Simulation summary

Within rev-vdW-DF2, the band of the antisymmetric deformation of CH3 bonded to N (4 modes per cell) at the reacting site after the step SiMe3(NMe2) → SiMe3* + NMe2* on bare Si(100), with buckled dimers (p(2×2)) (1.2 nm² cell) (remark: the product may have lower forms) is found to have a harmonic band position averaged over modes with intensities as weights of 1429 cm^-1. The band of the umbrella of SiH3 bonded to O (one mode per cell) at the reacting site before the step O-H* + O-SiH3* → (O)2SiH2* + H2 (earlier: SiH3(NiPr2) binds at O-H and loses NiPr2 as HNiPr2) on a-SiO₂ terminated by OH at an areal density of 4.1 nm⁻² (cell area 1.5 nm²) was studied in GGA-PBEsol (remark: such values missed their lab check in r2SCAN+rVV10; one small patch, and a learned potential made the glass), where its ω_harm equals 918 cm^-1. Within r2SCAN+rVV10, the band of the antisymmetric deformation of SiH3 bonded to O (2 modes per cell) at the reacting site after the step O-H* + SiH3(NSi2H6) → O-SiH3* + disilazane on hydroxylated α-Al2O3(0001), with 15.3 bridging OH per nm² (1.4 nm² cell) (remark: such values missed their lab check in r2SCAN+rVV10; the product may have lower forms) is found to have a harmonic band position averaged over modes with intensities as weights of 957 cm^-1 and a harmonic freq. (deuterated, H → D) of 694 cm^-1. Within HSE06 at r2SCAN's lattice, V_{P}–N_{P} in zincblende InP (charge +3, Cs symmetry, local vibrational mode: the highest of 3, mainly a stretch of In-N) is found to have a harmonic frequency calculated in the 64-atom host supercell with one k-point of 518 cm^-1. Within HSE06-D3(BJ), the band of the N-H stretch of hydrogen-bonded NH bonded to Al and Hf (one mode per cell) at the reacting site after the step N-H* + HfCl4 → N-HfCl3* + HCl on (101̄0) face of AlN whose topmost Al atoms each carry one NH₂ and whose topmost N atoms each carry one H (cell area 0.9 nm²) (remark: the product may have lower forms) is found to have an ω_harm of 3261 cm^-1. Hᵢ–Ge_{Ga} in wurtzite GaN (space group P6₃mc, no. 186) (charge 0, Cs symmetry, local vibrational mode: the 2nd highest of 3) was studied in HSE06 at r2SCAN's lattice, where its harmonic vibrational wavenumber equals 1401 cm^-1. Hᵢ–Al_{In} in bixbyite In₂O₃ (space group Ia3̄, no. 206) (charge +1, C1 symmetry, local vibrational mode: the 3rd highest of 4, a bend or wag of H across its bond to O) was studied in RPBE at r2SCAN's lattice, where its harmonic vibrational wavenumber equals 817 cm^-1. The band of the antisymmetric C-H stretch of CH3 bonded to Si (6 modes per cell) at the reacting site after the step O-H* + SiMe3(NMe2) → O-SiMe3* + HNMe2 on OH-terminated 4H-SiC(0001) (one OH per surface Si atom) (cell area 1.0 nm²) was studied in GGA-PBEsol (remark: an idealized termination; the product may have lower forms), where its harmonic band position averaged over modes with intensities as weights equals 3043 cm^-1. gaseous Mg(OH) (name: hydroxomagnesium) was studied in ωB97X-D3(BJ), where its harmonic vibrational frequency of mode 1 of 3 (ascending order) equals 159 cm^-1, its harmonic vibrational frequency of mode 2 of 3 (ascending order) equals 758 cm^-1 and its harmonic vibrational frequency of mode 3 of 3 (ascending order) equals 4066 cm^-1. Hᵢ–B_{Mg} in B1 MgO (charge +2, Cs symmetry, local vibrational mode: the 3rd highest of 7) was studied in RPBE at r2SCAN's lattice (remark: its lab check passed, but had no case like this), where its harmonic vibrational wavenumber equals 1133 cm^-1. Within r2SCAN+rVV10, the band of the Si-H stretch of SiH2 bonded to C and Ge (2 modes per cell) at the reacting site after the step SiH3CH3(g) → SiH2CH3* + H* (at two bonded surface atoms (bare Ge and bare Ge)) on otherwise H-saturated Ge(110) surface (cell area 1.4 nm²) (remark: the product may have lower forms) is found to have a harmonic band position averaged over modes with intensities as weights of 2190 cm^-1, an anharmonic wavenumber estimated from a Morse potential of 2113 cm^-1 and a harmonic freq. (deuterated, H → D) of 1572 cm^-1. Within r²SCAN, the point defect Hᵢ in tetragonal rutile SnO₂ (charge +1, Cs symmetry, local vibrational mode: the 2nd highest of 3, a bend or wag of H across its bond to O) is found to have a harmonic vibrational wavenumber of 1170 cm^-1, a wavenumber ν̃ in the harmonic approximation for ²H on the defect's H site of 850 cm^-1 and a harmonic LVM frequency with one ¹⁶O located 0.99 Å from the defect H replaced by ¹⁸O of 1168 cm^-1. gaseous ICN⁻ (doublet, anion of: cyanogen iodide) was studied in ωB97X-D3(BJ), where its harmonic vibrational frequency of mode 1 of 4 (ascending order) equals 77 cm^-1, its harmonic vibrational frequency of mode 2 of 4 (ascending order) equals 78 cm^-1, its harmonic vibrational frequency of mode 3 of 4 (ascending order) equals 204 cm^-1 and its harmonic vibrational frequency of mode 4 of 4 (ascending order) equals 2222 cm^-1. A gain peak (mostly the symmetric P-H stretch of PH2 bonded to P) in the infrared difference spectrum (after less before, reacting groups only, field normal to the surface, 20 cm-1 line width) of the step PH3(g) + H* → PH2* + H2(g) (at a surface P atom; with one H on each dimer) on H-covered In0.5Ga0.5P(001)-2×2 (1.3 nm² cell) was studied in r2SCAN+rVV10 (remark: the product may have lower forms), where its ω_harm equals 2365 cm^-1. The band of the skeletal bend at N bonded to two C, Hf and Si (mixed with the skeletal bend at Si bonded to two C, N and O; one mode per cell) at the reacting site after the step O-H* + SiMe2(NMe2)2 → O-SiMe2(NMe2)* + HNMe2 on hydroxylated monoclinic HfO2(-111), with 2.3 terminal OH and 2.3 bridging OH per nm² (1.3 nm² cell) was studied in rev-vdW-DF2 (remark: such values missed their lab check in r2SCAN+rVV10; the product may have lower forms), where its ω_harm equals 450 cm^-1. Within ωB97X-D3(BJ), gaseous SnHCl2⁻ (singlet, anion of: dichlorohydridotin) is found to have a harmonic vibrational frequency of mode 1 of 6 (ascending order) of 102 cm^-1, a harmonic vibrational frequency of mode 2 of 6 (ascending order) of 272 cm^-1, a harmonic vibrational frequency of mode 3 of 6 (ascending order) of 291 cm^-1, a harmonic vibrational frequency of mode 4 of 6 (ascending order) of 568 cm^-1, a harmonic vibrational frequency of mode 5 of 6 (ascending order) of 572 cm^-1 and a harmonic vibrational frequency of mode 6 of 6 (ascending order) of 1645 cm^-1.